DFT results

1. ZrGeO4(010) (space group Cmmm, No. 65), 10.0 Å slab: PBEsol nearest-neighbor distance averaged over all atoms 1.947 Å, film thickness measured between the outermost atomic centers 9.185 Å, shortest interatomic distance 1.860 Å